Computed values

DD-r2SCANH gives triclinic NaC9H7O7 (P-1) (-1% axial strain in the [001] direction) a calculated VBM–CBM gap of 6.18 eV. r2SCAN predicts that rhombohedral Pb5S2Te3 (R-3m) has a unit cell dimension a of 4.463 angstrom, a lattice constant c of 54.53 angstrom, a theoretical density of 7.855 g/cm³ and a mean nearest-neighbor separation of 3.114 angstrom.